Calculated properties

According to DFT-r2SCAN, an O atom (bonded to 3 In and 1 Zn at 1.99 to 2.31 Å) in amorphous In-Ga-Zn oxide (In:Ga:Zn = 5:1:6) (defect-free, quenched sample 2) (remark: such values missed their lab check; a learned potential made the glass) has a quadrupole coupling C_Q of ¹⁷O of -2.42 MHz and a field-gradient asymmetry η of 0.20. According to HSE06-D3(BJ)//r²SCAN+rVV10, the reaction O-H* + Ru(PhEt)(Et-chd) → O-Ru(PhEt)(Et-chd·H)* (Ru(PhEt)(Et-chd) = (1-ethyl-1,4-cyclohexadiene)(ethylbenzene)ruthenium) at a full inhibitor layer of acetic acid (bound by AcOH + OH* → C2H3O2* + H2O; 3.4 per nm²) on amorphous SiO2 with 4.1 OH/nm² (simulation cell cross-section 1.45 nm²) (remark: not checked against measurements; a spectator ligand has slipped on or left its metal; one patch of a glass that a learned potential made; the slab has a lower form) has a reaction energy (from the separated reactants to the adsorbed products) of 1.31 eV. According to r²SCAN+rVV10, the reaction Mo(CO)6 → MoC6O6(NH2)* (in which the surface's Si-N bond parts, with what it took from the surface in brackets) at a full inhibitor layer of butylamine (bound by BuNH2 → C4H11N*; 1.7 per nm²), less one molecule per cell, on NH2/NH-terminated amorphous Si3N4 (4.3 NH2/nm², 4.3 NH/nm²) (simulation cell cross-section 1.16 nm²) (remark: not checked against measurements; its edge-sharing tetrahedra may be unusually reactive; one patch of a glass that a learned potential made; the slab has a lower form) has a transition-state energy (relative to the separated reactants) of 0.66 eV, an activation barrier (from the adsorbed state) of 1.26 eV, a shift of the transition-state energy by the inhibitor (inhibited less uninhibited surface, each at its best site) of -0.33 eV and a reaction energy (from the separated reactants to the adsorbed products) of -0.79 eV. According to LAK + Boltzmann transport, pristine (010) surface of MnP-type PtSi (primitive surface unit cell) (remark: the same calculation in r2SCAN missed its lab check on pure metals) has a diffuseness 1 - p of electron scattering (share of drift momentum lost, 0 if specular) of 0.311, an added resistivity times thickness per surface of a thick film (averaged over current directions) of 8.92 μΩ cm nm, an added resistivity times thickness per surface of a thick film (current along [100]) of 11.22 μΩ cm nm, an added resistivity times thickness per surface of a thick film (current along [001]) of 6.61 μΩ cm nm, a diffuseness 1 - p of electron scattering (share of drift momentum lost, 0 if specular) (before relaxation) of 0.301 and an added resistivity times thickness per surface of a thick film (if it were fully diffuse) of 28.65 μΩ cm nm.